First-principles data

Compound, Space group, System, Functional, Result
hexagonal Co₅Pd₃, P-6m2, +0.5% uniaxial strain along [0001], PBE, a 2.636 Å; cell length c 16.96 Å; crystal density 9.987 g cm⁻³; mean nearest-neighbour distance 2.529 Å; distance from cobalt to the closest atom in its first coordination shell 2.462 Å; distance from cobalt to the furthest atom in its first coordination sphere 2.636 Å
orthorhombic W₂CrMoO₁₂, Imm2, -, PBEsol, a 7.359 Å; cell length b 7.385 Å; cell length c 8.030 Å; crystal density 5.385 g cm⁻³; mean nearest-neighbour distance 1.770 Å; distance from molybdenum to the closest atom in its first coordination shell 1.734 Å
orthorhombic ordered CrZr₀.₅Ti₀.₅N₂, Pmm2, -, PBEsol, a 3.049 Å; cell length b 4.272 Å; cell length c 5.870 Å; crystal density 6.495 g cm⁻³; mean nearest-neighbour distance 2.067 Å
rhombohedral Cr₃Pd₅Pb₂, R-3m, -, PBE, a 4.579 Å; cell length c 56.64 Å